Computed values

[RPBE] NiSi2 in Fm-3m, no. 225, Cu at the Ni position (CuNi) (remark: not checked against measurements; the real crystal may never be dilute in its defects): ΔE_f relative to the most stable Cu site (Ni-rich limit set by E_f = 0 for a native defect) = 1.43 eV, ΔE_f relative to the most stable Cu site (Si-rich limit set by E_f = 0 for a native defect) = 0.00 eV, formation energy relative to the most stable Cu site, at the midpoint of the chemical potential range = 0.45 eV